Simulation summary

Al$_{3}$Ba$_{2}$In$_{5}$ (P-4m2), neutral Al vacancy (4-fold site), 30-atom cell, chemical potentials of the pure elements | HSE06 (remark: doubtful: it includes the strain energy of another functional's geometry) | formation enthalpy: 0.80 eV
MgHf3Pd4 (P4/mmm), neutral N interstitial, 32-atom cell, from the pure elements | MACE-MPA-0 (machine-learned potential) | formation enthalpy: -1.66 eV
Al$_{4}$In$_{3}$P$_{4}$Sb$_{3}$ (R3m), neutral Al self-interstitial, 42-atom cell, chemical potentials of the pure elements | LDA (remark: doubtful: it includes the strain energy of another functional's geometry) | formation enthalpy: 0.77 eV
HfSe$_{3}$TeZr (C2/m), neutral Hf antisite on the Zr site (next to 6 Se), 36-atom cell, chemical potentials of the pure elements | rMS-RPBEl (remark: doubtful: it includes the strain energy of another functional's geometry) | formation enthalpy: 0.12 eV
In$_{2}$IrO$_{6}$ (Pnnm), neutral O vacancy (next to 1 Ir), 36-atom cell, chemical potentials of the pure elements | r2SCAN | formation enthalpy: 1.74 eV
In$_{4}$SrY$_{3}$ (P4/mmm), neutral Y antisite on the In site, 32-atom cell, chemical potentials of the pure elements | HSE06 (remark: doubtful: it includes the strain energy of another functional's geometry) | formation enthalpy: 1.27 eV
CuRu$_{4}$Ta$_{3}$ (Pmmm), neutral Ru vacancy (next to 6 Ru and 8 Ta), 32-atom cell, chemical potentials of the pure elements | BEEF-vdW (remark: doubtful: it includes the strain energy of another functional's geometry) | formation enthalpy: 1.92 eV
AgMgSn (F-43m), neutral Sn antisite on the Ag site, 24-atom cell, chemical potentials of the pure elements | BEEF-vdW (remark: doubtful) | formation enthalpy: 0.43 eV